Q: What does LDA give for CdHgZr2S6 [R32] (remark: doubtful: it includes the strain energy of another functional's geometry)?
A: The excess enthalpy over a mechanical mixture of R-3c HgZrS3 and R-3c CdZrS3 is 0.266 meV per atom.